DFT results

| Crystal | Symmetry | Case | Theory | Result | lab value |
|---|---|---|---|---|---|
| Pb3Cd2Se5 | R-3m | uniaxial strain ε = -1% along [11-20] | HSE06 | calculated min. direct gap 0.985 eV; strain energy per atom 0.554 meV/atom; tension-positive uniaxial stress -0.617 GPa | - |
| KZn4As3 | P4/mmm | - | r2SCAN | calculated min. direct gap 0.392 eV | - |
| carborundum (SiC) | P3m1 | uniaxial strain ε = -2% along [1-100] | PBEsol+D3(BJ) | calculated min. direct gap 2.693 eV | unstrained SiC (cubic, F-43m): smallest direct gap 6.0 eV (300 K) |
| Au5YS4 | P-1 | - | r2SCAN | calculated min. direct gap 0.994 eV | - |